First-principles data

## hawleyite (CdS), (1 1 0)-oriented surface, 6.3 Å thin film
PBE results
VBM depth below vacuum: 5.9 eV
experiment: CdS (phase not stated): ionisation energy 6.7 eV (single crystal, (110) face, 1x1 surface)